We ran r²SCAN+rVV10 on GaZn2CuS4 (No. 121) and found that its shear modulus is 37 GPa and its Young's modulus is 97 GPa. We ran GGA-PBEsol on HgCu4Sc (No. 216) and found that its shear modulus is 62 GPa and its Young's modulus is 161 GPa. We ran r2SCAN meta-GGA on Sn4Mn4La3 (No. 71) and found that its shear modulus is 45 GPa and its Young's modulus is 109 GPa. When Pt3Bi2Se2 (I213) is calculated with r2SCAN meta-GGA, the shear modulus is 15 GPa and the Young's modulus is 41 GPa. We ran r2SCAN meta-GGA on NbTiSbO6 (No. 2) and found that its shear modulus is 63 GPa and its Young's modulus is 159 GPa. We ran r2SCAN meta-GGA on Sr2Pd4As3 (I-4m2) and found that its shear modulus is 33 GPa and its Young's modulus is 87 GPa. We ran r²SCAN+rVV10 on Zn2MgP2 (No. 164) and found that its shear modulus is 45 GPa and its Young's modulus is 115 GPa. When RuGdPO (No. 129) is calculated with r2SCAN meta-GGA, the shear modulus is 54 GPa and the Young's modulus is 141 GPa. We ran r2SCAN meta-GGA on Ti2Si (No. 140) and found that its shear modulus is 109 GPa and its Young's modulus is 263 GPa. We ran r2SCAN meta-GGA on SnTi2CaO6 (No. 26) and found that its shear modulus is 44 GPa and its Young's modulus is 119 GPa. When SrBON (No. 167) is calculated with r2SCAN meta-GGA, the shear modulus is 43 GPa and the Young's modulus is 112 GPa. We ran r2SCAN meta-GGA on GdBaO2 (No. 166) and found that its shear modulus is 64 GPa and its Young's modulus is 159 GPa. We ran r2SCAN meta-GGA on ScYB4 (No. 191) and found that its shear modulus is 179 GPa and its Young's modulus is 404 GPa. We ran r2SCAN meta-GGA on Er2CuS (Cmcm) and found that its shear modulus is 44 GPa and its Young's modulus is 113 GPa. When 1T-TiSe2 (P-3m1) is calculated with GGA-PBEsol, the shear modulus is 26 GPa and the Young's modulus is 63 GPa. When Cd2UO5 (C2/c) is calculated with r2SCAN meta-GGA, the shear modulus is 26 GPa and the Young's modulus is 71 GPa.